r2SCAN+rVV10 predicts that laitakarite (Bi4Se3) has an average QTAIM charge of Bi of 0.58 e and an average QTAIM charge of Se of -0.77 e.
DFT (r2SCAN) predicts that Ca2InRuO6 in No. 12 has an electron eff. mass (6° off the (100) normal) of 1.2 m0, an electron m* (∥ b) of 1.8 m0 and a me* at 6° from c of 1.9 m0.
DFT (r2SCAN) predicts that Zr2Ni2Sn in No. 127 has a plasma frequency of 3.67 eV, a r.m.s. Fermi speed of 4.39 ×10⁵ m/s, a bulk resistivity × electron mean free path of 16.7 ×10⁻¹⁶ Ω m², a lowest Drude plasma frequency of 2.43 eV, an ωp,max of 5.34 eV and a ρλ along the most favorable axis of 8.06 ×10⁻¹⁶ Ω m².
r2SCAN+U+rVV10 predicts that CsCuCo2Cl6 in No. 15 has a heat of formation of -1.19 eV atom⁻¹.
DFT (r2SCAN) gives La3Ga4 in No. 71 a nearest-neighbour Ga–Ga distance of 2.48 angstrom and a shortest La–Ga bond length of 3.20 angstrom.
r2SCAN+U gives Ca2FeNb2O8 in No. 15 an electron DOS mass mde of 5.1 m0, an effective density of states at the conduction band edge at 300 K of 2.9e+20 per cm³, an energy of the next same-spin conduction band above the lowest conduction band of 0.00 eV, an energy separation to the opposite-spin conduction band minimum of 0.13 eV, a hole effective mass mp* of 27 m0 and a DOS effective mass m*_DOS (holes) of 9.1 m0.
DFT (r2SCAN) gives Y2HfCo2 in No. 71 an elastic stiffness C11 of 106 GPa, an elastic stiffness C12 of 73.0 GPa, an elastic stiffness C13 of 61.9 GPa, an elastic stiffness C22 of 135 GPa, an elastic stiffness C23 of 29.4 GPa and an elastic stiffness C33 of 124 GPa.
DFT (r2SCAN) predicts that Ti6Co7 in No. 166 has a plasma frequency of 2.28 eV, a r.m.s. Fermi speed of 1.86 ×10⁵ m/s, a bulk resistivity × electron mean free path of 19.5 ×10⁻¹⁶ Ω m², a lowest Drude plasma frequency of 1.67 eV, an ωp,max of 2.53 eV and a ρλ along the most favorable axis of 16.0 ×10⁻¹⁶ Ω m².
DFT (r2SCAN) predicts that VFeNi2 in No. 123 has a L* value of 85, an a* of -3, a CIE 1976 b* coordinate of 2 and a CIELAB chroma C* of 3.
r2SCAN+rVV10 gives FrScPo2 in No. 194 a m* of holes parallel to the (001) plane of 0.30 m0.
DFT (r2SCAN) gives Y2Pd6Si in No. 166 a per-atom electron population of the occupied Y(4d) states of 1.8, an yttrium 4d band centre (filled states only, Fermi level at zero) of -3.17 eV, a per-atom electron population of the occupied Pd(4d) states of 9.3, a palladium 4d band centre (filled states only, Fermi level at zero) of -3.54 eV, a per-atom electron population of the occupied Si(3p) states of 2.8 and a silicon 3p band centre (filled states only, Fermi level at zero) of -4.37 eV.
DFT (r2SCAN) predicts that La2Ni4AsP3 in P-4m2 has a real part of the dielectric constant at a wavelength of 633 nm of 2.3 and an imaginary permittivity ε″ at 633 nm of 15.
r2SCAN shifted to the HSE06 gap gives NaLa2TaO6 in No. 14 a static index of refraction (electronic only) of 2.00, a high-frequency relative permittivity of 3.98, an optical constant n at 589 nm of 2.03, a birefringence Δn at long wavelengths of 0.046, a birefringence (λ = 589 nm) of 0.049 and a νd of 40.
DFT (r2SCAN) gives TlAgSnS3 in No. 62 a DOS-weighted average of E − E_VBM over occupied Sn 5s states of -8.31 eV, a per-atom electron population of the occupied Sn(5p) states of 2.0, a per-atom electron population of the occupied S(3p) states of 4.7 and a DOS-weighted average of E − E_VBM over occupied S 3p states of -2.84 eV.
hybrid DFT (HSE06) predicts that Na2SrMnCl6 in R3 has a calculated lowest direct bandgap of 5.82 eV.
r2SCAN+rVV10 predicts that Y4SbPSe2 in No. 10 has a L* value of 56, an a* of -1, a CIE 1976 b* coordinate of -8 and a CIELAB chroma C* of 8.